Relaxed structures from a DFT study of the Si adatom on Mo/Si-terminated C11b MoSi2(103)

They can include metastable forms and reference structures, such as a clean host or a free molecule. Learned potentials proposed many of the starting structures, and made any amorphous part.

The clean face (5 Mo and 10 Si atoms), relaxed in r2SCAN with the first 6 atoms held:
15
Lattice="3.2018 0 0 1.6009 6.1925 0 0 0 23" pbc="T T F"
Si 3.202 1.686 6.524
Mo 1.601 3.74 6.512
Si 3.202 5.795 6.5
Mo 1.601 1.257 8.533
Si 3.202 3.312 8.521
Si 1.601 5.395 8.545
Mo 3.202 4.978 10.545
Si 3.202 0.842 10.559
Si 1.601 2.92 10.573
Si 1.601 0.427 12.606
Mo 3.202 2.513 12.593
Si 1.601 4.571 12.575
Si 3.202 4.226 14.541
Mo 1.601 6.185 14.51
Si 1.601 2.025 14.62

A slab (25 Mo and 50 Si atoms), relaxed in r2SCAN with the first 30 atoms held:
75
Lattice="8.0044 -6.1925 0 8.0044 6.1925 0 0 0 23" pbc="T T F"
Si 8.004 -4.507 6.524
Mo 3.202 -2.452 6.512
Mo 6.404 -2.452 6.512
Mo 9.605 -2.452 6.512
Mo 12.807 -2.452 6.512
Si 1.601 -0.398 6.5
Si 4.803 -0.398 6.5
Si 8.004 -0.398 6.5
Si 11.206 -0.398 6.5
Si 14.408 -0.398 6.5
Si 3.202 1.686 6.524
Si 6.404 1.686 6.524
Si 9.605 1.686 6.524
Si 12.807 1.686 6.524
Mo 8.004 3.74 6.512
Mo 6.404 -4.935 8.533
Mo 9.605 -4.935 8.533
Si 4.803 -2.881 8.521
Si 8.004 -2.881 8.521
Si 11.206 -2.881 8.521
Si 3.202 -0.797 8.545
Si 6.404 -0.797 8.545
Si 9.605 -0.797 8.545
Si 12.807 -0.797 8.545
Mo 4.803 1.257 8.533
Mo 8.004 1.257 8.533
Mo 11.206 1.257 8.533
Si 6.404 3.312 8.521
Si 9.605 3.312 8.521
Si 8.004 5.395 8.545
Mo 1.601 -1.214 10.545
Mo 4.803 -1.214 10.545
Mo 8.004 -1.214 10.545
Mo 11.206 -1.214 10.545
Mo 14.408 -1.214 10.545
Si 8.004 -5.349 10.559
Si 6.404 -3.272 10.572
Si 9.605 -3.272 10.572
Si 3.202 0.843 10.559
Si 6.404 0.843 10.559
Si 9.605 0.843 10.559
Si 12.807 0.843 10.559
Si 4.803 2.92 10.572
Si 8.004 2.92 10.572
Si 11.206 2.92 10.572
Mo 4.803 -3.677 12.592
Mo 8.004 -3.677 12.592
Mo 11.206 -3.677 12.592
Si 3.202 -1.62 12.574
Si 6.404 -1.62 12.574
Si 9.605 -1.62 12.574
Si 12.807 -1.62 12.574
Si 1.601 0.428 12.607
Si 4.803 0.428 12.607
Si 8.004 0.428 12.607
Si 11.206 0.428 12.607
Si 14.408 0.428 12.607
Mo 6.404 2.515 12.592
Mo 9.605 2.515 12.592
Si 8.004 4.573 12.574
Si 4.803 -1.964 14.538
Si 8.004 -1.964 14.538
Si 11.206 -1.964 14.538
Mo 3.202 -0.007 14.513
Mo 6.404 -0.007 14.513
Mo 9.605 -0.007 14.513
Mo 12.807 -0.007 14.513
Si 6.404 4.229 14.538
Si 9.605 4.229 14.538
Mo 8.004 6.185 14.513
Si 6.404 -4.166 14.617
Si 9.605 -4.166 14.617
Si 4.803 2.026 14.617
Si 8.004 2.026 14.617
Si 11.206 2.026 14.617

A slab (25 Mo and 51 Si atoms), relaxed in r2SCAN with the first 30 atoms held:
76
Lattice="8.0044 -6.1925 0 8.0044 6.1925 0 0 0 23" pbc="T T F"
Si 8.004 -4.507 6.524
Mo 3.202 -2.452 6.512
Mo 6.404 -2.452 6.512
Mo 9.605 -2.452 6.512
Mo 12.807 -2.452 6.512
Si 1.601 -0.398 6.5
Si 4.803 -0.398 6.5
Si 8.004 -0.398 6.5
Si 11.206 -0.398 6.5
Si 14.408 -0.398 6.5
Si 3.202 1.686 6.524
Si 6.404 1.686 6.524
Si 9.605 1.686 6.524
Si 12.807 1.686 6.524
Mo 8.004 3.74 6.512
Mo 6.404 -4.935 8.533
Mo 9.605 -4.935 8.533
Si 4.803 -2.881 8.521
Si 8.004 -2.881 8.521
Si 11.206 -2.881 8.521
Si 3.202 -0.797 8.545
Si 6.404 -0.797 8.545
Si 9.605 -0.797 8.545
Si 12.807 -0.797 8.545
Mo 4.803 1.257 8.533
Mo 8.004 1.257 8.533
Mo 11.206 1.257 8.533
Si 6.404 3.312 8.521
Si 9.605 3.312 8.521
Si 8.004 5.395 8.545
Mo 1.601 -1.216 10.542
Mo 4.802 -1.214 10.543
Mo 8.005 -1.214 10.547
Mo 11.206 -1.214 10.547
Mo 14.409 -1.214 10.543
Si 8.006 -5.348 10.559
Si 6.402 -3.275 10.574
Si 9.605 -3.267 10.576
Si 3.2 0.844 10.559
Si 6.408 0.843 10.559
Si 9.605 0.84 10.565
Si 12.803 0.843 10.56
Si 4.804 2.918 10.573
Si 8.004 2.921 10.571
Si 11.206 2.921 10.572
Mo 4.798 -3.675 12.593
Mo 7.992 -3.68 12.581
Mo 11.218 -3.68 12.581
Si 3.194 -1.618 12.578
Si 6.411 -1.609 12.563
Si 9.605 -1.645 12.615
Si 12.8 -1.609 12.564
Si 1.601 0.443 12.598
Si 4.796 0.434 12.601
Si 8.016 0.42 12.614
Si 11.195 0.42 12.614
Si 14.414 0.434 12.601
Mo 6.409 2.517 12.593
Mo 9.605 2.517 12.592
Si 8.012 4.575 12.578
Si 4.821 -1.955 14.528
Mo 3.199 -0.004 14.511
Mo 6.384 0.022 14.504
Mo 9.605 -0.046 14.527
Mo 12.827 0.022 14.504
Si 6.385 4.236 14.529
Mo 8.007 6.188 14.511
Si 6.427 -4.138 14.615
Si 7.91 -2.006 14.62
Si 11.3 -2.005 14.619
Si 8.027 2.011 14.609
Si 11.183 2.01 14.609
Si 4.781 2.055 14.615
Si 9.606 4.222 14.555
Si 9.605 -4.126 14.665
Si 9.605 -2.251 16.28

A slab (25 Mo and 51 Si atoms), relaxed in r2SCAN with the first 30 atoms held:
76
Lattice="8.0044 -6.1925 0 8.0044 6.1925 0 0 0 23" pbc="T T F"
Si 8.004 -4.507 6.524
Mo 3.202 -2.452 6.512
Mo 6.404 -2.452 6.512
Mo 9.605 -2.452 6.512
Mo 12.807 -2.452 6.512
Si 1.601 -0.398 6.5
Si 4.803 -0.398 6.5
Si 8.004 -0.398 6.5
Si 11.206 -0.398 6.5
Si 14.408 -0.398 6.5
Si 3.202 1.686 6.524
Si 6.404 1.686 6.524
Si 9.605 1.686 6.524
Si 12.807 1.686 6.524
Mo 8.004 3.74 6.512
Mo 6.404 -4.935 8.533
Mo 9.605 -4.935 8.533
Si 4.803 -2.881 8.521
Si 8.004 -2.881 8.521
Si 11.206 -2.881 8.521
Si 3.202 -0.797 8.545
Si 6.404 -0.797 8.545
Si 9.605 -0.797 8.545
Si 12.807 -0.797 8.545
Mo 4.803 1.257 8.533
Mo 8.004 1.257 8.533
Mo 11.206 1.257 8.533
Si 6.404 3.312 8.521
Si 9.605 3.312 8.521
Si 8.004 5.395 8.545
Mo 1.601 -1.208 10.546
Mo 8.002 -1.221 10.546
Mo 11.209 -1.221 10.546
Si 8.011 -5.35 10.561
Si 6.401 -3.27 10.569
Si 9.605 -3.274 10.577
Mo 4.798 -1.211 10.553
Mo 14.413 -1.211 10.553
Si 3.195 0.842 10.561
Si 6.405 0.842 10.553
Si 9.605 0.84 10.551
Si 12.806 0.842 10.553
Si 4.806 2.922 10.569
Si 8.004 2.918 10.565
Si 11.207 2.918 10.565
Mo 4.798 -3.684 12.59
Mo 8.004 -3.686 12.622
Mo 11.207 -3.686 12.621
Si 3.191 -1.636 12.572
Si 6.397 -1.622 12.574
Si 9.605 -1.61 12.563
Si 12.813 -1.622 12.574
Si 1.601 0.419 12.633
Si 4.822 0.445 12.593
Si 8.002 0.427 12.595
Si 11.209 0.427 12.595
Si 14.388 0.445 12.593
Mo 6.408 2.509 12.589
Mo 9.605 2.508 12.562
Si 8.015 4.556 12.572
Si 7.998 -1.937 14.536
Si 11.212 -1.937 14.536
Mo 6.399 -0.002 14.51
Mo 9.605 0.002 14.49
Mo 12.812 -0.002 14.51
Si 9.606 4.164 14.532
Si 6.372 -4.166 14.627
Si 9.605 -4.043 14.594
Si 4.829 -1.973 14.555
Mo 3.21 -0.01 14.56
Si 4.834 2.027 14.626
Si 8.019 2.03 14.622
Si 11.192 2.03 14.622
Si 6.377 4.219 14.556
Mo 7.997 6.183 14.56
Si 1.601 0.657 16.364

A slab (25 Mo and 51 Si atoms), relaxed in r2SCAN with the first 30 atoms held:
76
Lattice="8.0044 -6.1925 0 8.0044 6.1925 0 0 0 23" pbc="T T F"
Si 8.004 -4.507 6.524
Mo 3.202 -2.452 6.512
Mo 6.404 -2.452 6.512
Mo 9.605 -2.452 6.512
Mo 12.807 -2.452 6.512
Si 1.601 -0.398 6.5
Si 4.803 -0.398 6.5
Si 8.004 -0.398 6.5
Si 11.206 -0.398 6.5
Si 14.408 -0.398 6.5
Si 3.202 1.686 6.524
Si 6.404 1.686 6.524
Si 9.605 1.686 6.524
Si 12.807 1.686 6.524
Mo 8.004 3.74 6.512
Mo 6.404 -4.935 8.533
Mo 9.605 -4.935 8.533
Si 4.803 -2.881 8.521
Si 8.004 -2.881 8.521
Si 11.206 -2.881 8.521
Si 3.202 -0.797 8.545
Si 6.404 -0.797 8.545
Si 9.605 -0.797 8.545
Si 12.807 -0.797 8.545
Mo 4.803 1.257 8.533
Mo 8.004 1.257 8.533
Mo 11.206 1.257 8.533
Si 6.404 3.312 8.521
Si 9.605 3.312 8.521
Si 8.004 5.395 8.545
Mo 1.602 -1.206 10.543
Mo 4.802 -1.206 10.543
Mo 8.01 -1.216 10.537
Mo 14.403 -1.216 10.536
Si 8.003 -5.349 10.555
Si 6.397 -3.267 10.559
Si 9.62 -3.277 10.598
Mo 11.206 -1.225 10.556
Si 6.405 0.843 10.555
Si 9.608 0.84 10.555
Si 12.805 0.841 10.555
Si 3.202 0.851 10.57
Si 4.788 2.915 10.599
Si 8.011 2.926 10.56
Si 11.206 2.921 10.572
Mo 4.804 -3.668 12.581
Mo 7.994 -3.688 12.561
Si 3.202 -1.61 12.565
Si 6.433 -1.645 12.577
Si 9.606 -1.623 12.603
Si 12.807 -1.623 12.603
Si 1.59 0.424 12.619
Si 4.814 0.424 12.619
Si 8.013 0.431 12.571
Si 11.206 0.444 12.6
Si 14.399 0.431 12.571
Mo 6.414 2.504 12.561
Mo 9.604 2.524 12.582
Si 7.975 4.548 12.576
Mo 11.206 -3.676 12.693
Si 4.775 -1.943 14.514
Mo 6.461 -0.052 14.496
Mo 3.201 0.031 14.513
Mo 9.565 0.049 14.488
Mo 12.848 0.049 14.488
Si 9.632 4.25 14.514
Mo 7.948 6.141 14.495
Si 6.465 -4.16 14.634
Si 8.076 -2.004 14.638
Si 11.206 -1.783 14.648
Si 7.944 2.033 14.634
Si 11.207 2.058 14.602
Si 6.333 4.189 14.637
Si 9.257 -4.229 14.68
Si 5.151 1.963 14.68
Si 3.202 2.431 15.824

A slab (25 Mo and 51 Si atoms), relaxed in r2SCAN with the first 30 atoms held:
76
Lattice="8.0044 -6.1925 0 8.0044 6.1925 0 0 0 23" pbc="T T F"
Si 8.004 -4.507 6.524
Mo 3.202 -2.452 6.512
Mo 6.404 -2.452 6.512
Mo 9.605 -2.452 6.512
Mo 12.807 -2.452 6.512
Si 1.601 -0.398 6.5
Si 4.803 -0.398 6.5
Si 8.004 -0.398 6.5
Si 11.206 -0.398 6.5
Si 14.408 -0.398 6.5
Si 3.202 1.686 6.524
Si 6.404 1.686 6.524
Si 9.605 1.686 6.524
Si 12.807 1.686 6.524
Mo 8.004 3.74 6.512
Mo 6.404 -4.935 8.533
Mo 9.605 -4.935 8.533
Si 4.803 -2.881 8.521
Si 8.004 -2.881 8.521
Si 11.206 -2.881 8.521
Si 3.202 -0.797 8.545
Si 6.404 -0.797 8.545
Si 9.605 -0.797 8.545
Si 12.807 -0.797 8.545
Mo 4.803 1.257 8.533
Mo 8.004 1.257 8.533
Mo 11.206 1.257 8.533
Si 6.404 3.312 8.521
Si 9.605 3.312 8.521
Si 8.004 5.395 8.545
Mo 1.6 -1.206 10.542
Mo 4.808 -1.217 10.536
Mo 11.201 -1.216 10.537
Mo 14.409 -1.206 10.543
Si 8.005 -5.341 10.57
Si 6.418 -3.278 10.599
Si 9.59 -3.277 10.598
Mo 8.004 -1.225 10.556
Si 3.204 0.843 10.555
Si 6.406 0.841 10.555
Si 9.603 0.841 10.555
Si 12.805 0.843 10.556
Si 4.809 2.926 10.559
Si 8.004 2.921 10.572
Si 11.199 2.926 10.56
Mo 4.792 -3.689 12.562
Mo 11.217 -3.688 12.561
Si 3.232 -1.644 12.576
Si 6.404 -1.623 12.603
Si 9.605 -1.623 12.603
Si 12.778 -1.645 12.577
Si 1.612 0.425 12.618
Si 4.812 0.431 12.57
Si 8.004 0.444 12.6
Si 11.198 0.431 12.571
Si 14.397 0.423 12.619
Mo 6.403 2.525 12.581
Mo 9.607 2.525 12.582
Si 8.005 4.583 12.565
Mo 8.004 -3.676 12.692
Mo 8.005 -6.162 14.513
Mo 3.258 -0.05 14.494
Mo 12.75 -0.052 14.496
Mo 6.362 0.049 14.488
Mo 9.646 0.049 14.488
Si 6.432 4.249 14.514
Si 9.58 4.25 14.513
Si 4.872 -2.003 14.637
Si 11.134 -2.004 14.639
Si 8.004 -1.784 14.647
Si 4.742 2.032 14.634
Si 11.266 2.033 14.635
Si 8.004 2.058 14.601
Si 6.056 -4.23 14.678
Si 9.954 -4.228 14.681
Si 8.003 -3.76 15.823
